First-principles data

Mg₃GeO₄ (space group Cm) by DFT-LDA (remark: doubtful: it includes the strain energy of another functional's geometry) → heat of formation -2.31 eV per atom
zincblende magnesium selenide (space group F-43m) by WC → heat of formation -1.23 eV per atom; vs measured: MgSe (NaCl type (B1), Fm-3m): formation enthalpy = -272 kJ/mol (298 K)
ordered WS₁.₂₅Te₀.₇₅ (space group Pm) by PBE+D3(BJ) → heat of formation -0.56 eV per atom
LiAc₄HgGe₂ (space group R-3m) by DFT (r2SCAN) → heat of formation -0.48 eV per atom